Simulation summary

monoclinic GaAgTe2 in P21/c, (010) surface, film thickness 4.1 Å by LDA => ionization energy 5.6 eV
Ba4SrSn3O12 in Im-3m, neutral O vacancy (next to 2 Sn), 40-atom cell, from the pure elements by HSE06 (remark: doubtful: it includes the strain energy of another functional's geometry) => defect formation enthalpy ΔH_f -2.7 eV
orthorhombic Cu2Ca3O5 in Immm, neutral O_i defect, vs. pure elements, 50 atoms/cell by MACE-MPA-0 (machine-learned potential) => defect formation enthalpy ΔH_f 0.4 eV
monoclinic Cu2AgCo9 in C2/m, Au_Cu defect, substitution level 1/8 by OFR2 (remark: doubtful: it includes the strain energy of another functional's geometry) => substitution energy 0.1 eV
rock-salt CdS in Fm-3m, Fe substituting for Cd, 1 in 27 by vdW-DF-C09 (remark: doubtful: the moment doesn't fit the electron count, so bands are partly filled on this k-mesh) => net spin magnetisation per cell 4.75 Bohr magnetons, maximum local spin moment 3.673 Bohr magnetons
tetragonal Pt3Ni3Fe4V2 in I4/mmm by r2SCAN => net magnetization 1.1 μB/atom
monoclinic Zr5HfP6 in C2/m, Ti_Zr defect (site 3 of 3), substitution level 1/15 by HSE06 => D(E) averaged from about 0.4 eV below to about 0.4 eV above E_F 0.437 states/eV per atom
PdPt6 in C2/m by PBEsol => formation energy from the elements 0.0 eV per atom
KTl2F7 in Cmmm by PBEsol => cell volume per atom 17 Å^3/atom
monoclinic AsSe2 in C2/m by rVV10 => electron effective mass m* 0.23 m_e
monoclinic In2Zn2PNO2 in Pm by SCAN+rVV10 => calculated band gap E_g 0.0 eV
Al5IrFe4, (110) thin film, thickness ~8 Å, In replacing the outermost Al atoms by PBEsol => average nearest-neighbor distance ⟨d_NN⟩ 2.521 angstrom, geometric thickness (center to center of the outermost atoms) 7.939 angstrom, first-neighbor distance from a substitutional site to the film's host atoms 2.642 angstrom